Simulation summary

We ran transition-state theory on RPBE//r2SCAN+rVV10 on the reaction O-Hf(MeCp)2(OMe)* + H2O + H2O → O-Hf(MeCp)2(OH)* + MeOH + H2O (co-reactant's ligand exchange; following O-H* + Hf(MeCp)2Me(OMe) → O-Hf(MeCp)2(OMe)* + CH4; the grafted Hf is bonded to one O of the surface) on hydroxylated α-cristobalite SiO2(101) with 4.9 single silanols per nm² (lateral cell area of 1.63 nm²) (remark: r2SCAN+rVV10 missed its lab check on barriers; a higher saddle may lie on the way; the products lie above the transition state) and found that its log10 of the rate coefficient in s⁻¹ for crossing the barrier out of the adsorbed state at 100 °C is -0.5, its log10 of the rate coefficient in s⁻¹ for crossing the barrier out of the adsorbed state at 200 °C is 1.9, its log10 of the rate coefficient in s⁻¹ for crossing the barrier out of the adsorbed state at 300 °C is 3.5 and its log10 of the rate coefficient in s⁻¹ for crossing the barrier out of the adsorbed state at 400 °C is 4.6.

When the reaction H* + H* → H2(g) (recombinative desorption) at neighbouring atoms of two dimers in one row (Ge-H and Ge-H) on otherwise clean Si(001)-2×1 (2.36 nm² cell) is calculated with transition-state theory on rev-vdW-DF2//r2SCAN+rVV10 (remark: r2SCAN+rVV10 missed its lab check on barriers; a state with two lone dangling bonds may have a lower, spin-polarized form), the decadic logarithm of the kinetic constant for passing over the barrier, k in s⁻¹, at 400 °C is 3.3, the decadic logarithm of the kinetic constant for passing over the barrier, k in s⁻¹, at 600 °C is 5.6, the decadic logarithm of the kinetic constant for passing over the barrier, k in s⁻¹, at 800 °C is 7.0 and the decadic logarithm of the kinetic constant for passing over the barrier, k in s⁻¹, at 1000 °C is 8.0.

We ran transition-state theory on r2SCAN+rVV10 on the etch step (*Si)SiHF2 → *SiH + SiF2(g) (SiF2 leaving) on Si(111) terminated with one H per outermost Si atom (A = 1.15 nm² per surface cell) (remark: this method missed its lab check on barriers) and found that its decimal logarithm of the rate constant for surmounting the barrier (s⁻¹) at T = 25 °C is -24.6, its decimal logarithm of the rate constant for surmounting the barrier (s⁻¹) at T = 250 °C is -8.5 and its decimal logarithm of the rate constant for surmounting the barrier (s⁻¹) at T = 600 °C is 0.1.

When the reaction Ti(NMe2)4 → Ti(NMe2)3* + NMe2* (dissociative adsorption) on bare Mo(110) (1.12 nm² cell) is calculated with transition-state theory on r2SCAN+rVV10 (remark: this method missed its lab check on barriers), the log10 of the rate coefficient in s⁻¹ for crossing the barrier out of the adsorbed state at 100 °C is 6.2, the log10 of the rate coefficient in s⁻¹ for crossing the barrier out of the adsorbed state at 200 °C is 7.5, the log10 of the rate coefficient in s⁻¹ for crossing the barrier out of the adsorbed state at 300 °C is 8.3 and the log10 of the rate coefficient in s⁻¹ for crossing the barrier out of the adsorbed state at 400 °C is 8.9.

When the reaction Mg(C5H5)2(g) + NH2* → NH(MgC5H5)* + C5H6(g) (exchange with a surface group; the two bonds swap partners) at a surface Ga atom on otherwise H-covered GaN(0001) (H on three top atoms in four, a neighbouring Ga bears H, 1.05 nm² cell) is calculated with transition-state theory on rev-vdW-DF2//r2SCAN+rVV10 (remark: not checked against measurements; the surface rearranged as it relaxed), the log k (base 10, s⁻¹) relative to an intermediate as the starting state, T = 700 °C is 4.8, the log k (base 10, s⁻¹) relative to an intermediate as the starting state, T = 900 °C is 6.3 and the log k (base 10, s⁻¹) relative to an intermediate as the starting state, T = 1100 °C is 7.4.

When the etch step *Cu + *Cl → CuCl(g) (the Cu is an adatom, and takes Cl from the terrace) on Cu(100) with 1.0 Cl/nm² on the terrace (A = 1.01 nm² per surface cell) is calculated with transition-state theory on rev-vdW-DF2//r2SCAN+rVV10 (remark: not checked against measurements; a higher saddle may lie on the way; the products lie above the transition state), the decimal logarithm of the rate constant for surmounting the barrier (s⁻¹) at T = 25 °C is 9.2, the decimal logarithm of the rate constant for surmounting the barrier (s⁻¹) at T = 250 °C is 10.8 and the decimal logarithm of the rate constant for surmounting the barrier (s⁻¹) at T = 600 °C is 11.6.

When the reaction Hf-N-H* + SiH2I2 → Hf-N-SiH2I* + HI (next cycle's ligand exchange; following N-H* + HfCl4 → N-HfCl3* + HCl and then N-HfCl3* + NH3 → N-HfCl2(NH2)* + HCl and then N-HfCl2(NH2)* + NH3 → N-HfCl(NH2)2* + HCl and then N-HfCl(NH2)2* + NH3 → N-Hf(NH2)3* + HCl; the grafted Hf is bonded to one N and two NH2 of the surface) on β-Si3N4(0001) with 6.0 NH2 and 6.0 NH per nm² (1.50 nm² cell) is calculated with transition-state theory on ωB97M-V//r2SCAN+rVV10 (remark: r2SCAN+rVV10 missed its lab check on barriers; a higher saddle may lie on the way), the log10 of the rate coefficient in s⁻¹ for crossing the barrier out of the adsorbed state at 100 °C is -8.8, the log10 of the rate coefficient in s⁻¹ for crossing the barrier out of the adsorbed state at 200 °C is -4.2, the log10 of the rate coefficient in s⁻¹ for crossing the barrier out of the adsorbed state at 300 °C is -1.2 and the log10 of the rate coefficient in s⁻¹ for crossing the barrier out of the adsorbed state at 400 °C is 0.8.

When the reaction MoO2Cl2 → MoO2Cl* + Cl* (dissociative adsorption) on bare InP(110) (1.47 nm² cell) is calculated with transition-state theory on RPBE//r2SCAN+rVV10 (remark: r2SCAN+rVV10 missed its lab check on barriers), the log10 of the rate coefficient in s⁻¹ for crossing the barrier out of the adsorbed state at 100 °C is 11.9, the log10 of the rate coefficient in s⁻¹ for crossing the barrier out of the adsorbed state at 200 °C is 12.0, the log10 of the rate coefficient in s⁻¹ for crossing the barrier out of the adsorbed state at 300 °C is 12.1 and the log10 of the rate coefficient in s⁻¹ for crossing the barrier out of the adsorbed state at 400 °C is 12.1.

We ran transition-state theory on r2SCAN+rVV10 on the reaction aniline → NHPh* + H* (dissociative adsorption) on bare Co(0001) surface (lateral cell area of 0.84 nm²) (remark: this method missed its lab check on barriers) and found that its log10 of the rate coefficient in s⁻¹ for crossing the barrier out of the adsorbed state at 100 °C is 3.5, its log10 of the rate coefficient in s⁻¹ for crossing the barrier out of the adsorbed state at 200 °C is 5.5, its log10 of the rate coefficient in s⁻¹ for crossing the barrier out of the adsorbed state at 300 °C is 6.9 and its log10 of the rate coefficient in s⁻¹ for crossing the barrier out of the adsorbed state at 400 °C is 7.8.

When the reaction SiH2(g) + CH3* → CH2(SiH3)* (insertion in a surface bond) at a surface C atom at a step's edge on H-covered 4H-SiC(0001) with bilayer steps, apart from the reacting sites (next to an H-covered C atom, in-plane cell area 2.62 nm²) is calculated with transition-state theory on HSE06-D3(BJ)//r2SCAN+rVV10 (remark: not checked against measurements), the log10 of the rate coefficient in s⁻¹ for crossing the barrier out of the adsorbed state at 1100 °C is 7.9, the log10 of the rate coefficient in s⁻¹ for crossing the barrier out of the adsorbed state at 1350 °C is 8.6 and the log10 of the rate coefficient in s⁻¹ for crossing the barrier out of the adsorbed state at 1600 °C is 9.1.

We ran transition-state theory on r2SCAN+rVV10 on the etch step *RuF + *F → RuF2(g) (the Ru is an adatom, and takes F from the terrace) on Ru(0001) with 1.0 F/nm² on the terrace (A = 1.01 nm² per surface cell) (remark: not checked against measurements; a higher saddle may lie on the way; the products lie above the transition state) and found that its decimal logarithm of the rate constant for surmounting the barrier (s⁻¹) at T = 25 °C is 3.4, its decimal logarithm of the rate constant for surmounting the barrier (s⁻¹) at T = 250 °C is 7.3 and its decimal logarithm of the rate constant for surmounting the barrier (s⁻¹) at T = 600 °C is 9.4.

When the reaction P(SiH3)3(g) → P(SiH3)2* + SiH3* (dissociative adsorption) at two bonded surface atoms (bare Ge and bare Ge) on otherwise H-terminated Ge(110) (lateral cell area of 1.36 nm²) is calculated with transition-state theory on r2SCAN+rVV10 (remark: this method missed its lab check on barriers), the log10 of the rate coefficient in s⁻¹ for crossing the barrier out of the adsorbed state at 300 °C is 9.6, the log10 of the rate coefficient in s⁻¹ for crossing the barrier out of the adsorbed state at 400 °C is 10.0 and the log10 of the rate coefficient in s⁻¹ for crossing the barrier out of the adsorbed state at 500 °C is 10.3.